formula  space group  system  method  remark  result
LaRu2BeGa2 intermetallic  P4/mmm  (0 0 1) slab  RPBE  on (001), nearest to Be and Ga  barrier to splitting gaseous N2 in RPBE 1.67 eV; barrier to splitting adsorbed N2 in RPBE 1.86 eV; transition-state energy for splitting N2 in RPBE 1.67 eV; energy of N2's fragments side by side in RPBE 0.33 eV
zirconium technetium antimonide ZrTc2Sb  Fm-3m  (1 1 0) slab  RPBE  on (110), nearest to Tc and Zr  barrier to splitting gaseous N2 in RPBE 0.05 eV
OsRh6Ir4 intermetallic  C2/m  (5 1 -1) slab  RPBE  -  barrier to splitting gaseous N2 in RPBE 1.91 eV; barrier to splitting adsorbed N2 in RPBE 2.16 eV; transition-state energy for splitting N2 in RPBE 1.91 eV; adsorption energy of whole N2 in RPBE -0.25 eV; energy of N2's fragments side by side in RPBE 0.26 eV
CaAuAl2 intermetallic  Cmcm  (0 1 0) slab  RPBE  on (010), nearest to Al  barrier to splitting gaseous N2 in RPBE 0.83 eV; barrier to splitting adsorbed N2 in RPBE 1.02 eV; transition-state energy for splitting N2 in RPBE 0.83 eV; energy of N2's fragments side by side in RPBE 0.23 eV
TbAcNi2Si4  Amm2  (011) surface  RPBE  on the Tb side of (011), nearest to Si  barrier to splitting gaseous N2 in RPBE 0.87 eV; barrier to splitting adsorbed N2 in RPBE 1.19 eV; transition-state energy for splitting N2 in RPBE 0.87 eV; energy of N2's fragments side by side in RPBE -0.70 eV
protactinium nickel iridium phosphide Pa2Ni6Ir2P  Amm2  (0 1 0) slab  RPBE  -  barrier to splitting gaseous N2 in RPBE 0.16 eV; barrier to splitting adsorbed N2 in RPBE 0.91 eV; transition-state energy for splitting N2 in RPBE 0.16 eV; adsorption energy of whole N2 in RPBE -0.74 eV; energy of N2's fragments side by side in RPBE -0.89 eV
CaAgAl2 intermetallic  Cmcm  (0 1 0) slab  RPBE  on (010), nearest to Al  barrier to splitting gaseous N2 in RPBE 0.86 eV; barrier to splitting adsorbed N2 in RPBE 1.04 eV; transition-state energy for splitting N2 in RPBE 0.86 eV; energy of N2's fragments side by side in RPBE 0.18 eV
Nb3GeN  Cmcm  (130) surface  RPBE  on (130), nearest to Nb  barrier to splitting gaseous N2 in RPBE 1.20 eV; barrier to splitting adsorbed N2 in RPBE 1.50 eV; transition-state energy for splitting N2 in RPBE 1.20 eV; energy of N2's fragments side by side in RPBE -1.16 eV
La2PdAu intermetallic  Amm2  (0 0 1) slab  RPBE  -  barrier to splitting gaseous N2 in RPBE 0.33 eV; barrier to splitting adsorbed N2 in RPBE 0.73 eV; transition-state energy for splitting N2 in RPBE 0.33 eV; adsorption energy of whole N2 in RPBE -0.40 eV; energy of N2's fragments side by side in RPBE -0.98 eV
Ca2Ni2Al  C2/c  (110) surface  RPBE  -  barrier to splitting gaseous N2 in RPBE 0.76 eV; barrier to splitting adsorbed N2 in RPBE 1.41 eV; transition-state energy for splitting N2 in RPBE 0.76 eV; adsorption energy of whole N2 in RPBE -0.65 eV; energy of N2's fragments side by side in RPBE -0.17 eV
neodymium ruthenium silicide NdRuSi2  P21/m  (1 0 0) slab  RPBE  on (100), nearest to Si  barrier to splitting gaseous N2 in RPBE 1.70 eV; barrier to splitting adsorbed N2 in RPBE 1.94 eV; transition-state energy for splitting N2 in RPBE 1.70 eV
Ca3Ni7Be2  R-3m  (0001) surface  RPBE  -  barrier to splitting gaseous N2 in RPBE 0.62 eV; barrier to splitting adsorbed N2 in RPBE 1.71 eV; transition-state energy for splitting N2 in RPBE 0.62 eV; adsorption energy of whole N2 in RPBE -1.09 eV
Lu2Ru2Al intermetallic  C2/c  (1 1 -1) slab  RPBE  on (11−1), nearest to Ru  barrier to splitting gaseous N2 in RPBE 0.26 eV; barrier to splitting adsorbed N2 in RPBE 1.25 eV; transition-state energy for splitting N2 in RPBE 0.26 eV; energy of N2's fragments side by side in RPBE -0.93 eV
lanthanum gold silicide LaAuSi  I41md  (1 1 2) slab  RPBE  on the Si side of (112), nearest to Si  barrier to splitting gaseous N2 in RPBE 1.01 eV; barrier to splitting adsorbed N2 in RPBE 0.55 eV
ScRhSi  Pnma  (101) surface  RPBE  on (101), nearest to Si  barrier to splitting gaseous N2 in RPBE 0.53 eV; barrier to splitting adsorbed N2 in RPBE 0.85 eV; transition-state energy for splitting N2 in RPBE 0.53 eV; energy of N2's fragments side by side in RPBE -0.99 eV
thorium osmium silicide ThOsSi  Pnma  (1 0 1) slab  RPBE  on (101), nearest to Si  barrier to splitting gaseous N2 in RPBE 0.53 eV